Simulation summary

a-In–Ga–Zn–O with cation ratio In:Ga:Zn = 3:2:1, O atom (bonded to 4 In at 2.14 to 2.18 Å), defect-free, quenched sample 3
functional: r2SCAN with semicore states
remark: such values missed their lab check; a learned potential made the glass
quadrupole coupling C_Q of ¹⁷O: -2.57 MHz

a-InZnO (In:Zn = 1:1), O atom (bonded to 2 In and 2 Zn at 2.00 to 2.13 Å), defect-free, quenched sample 6
functional: LAK on r2SCAN geometries
remark: such values missed their lab check; a learned potential made the glass
quadrupole coupling C_Q of ¹⁷O: 3.15 MHz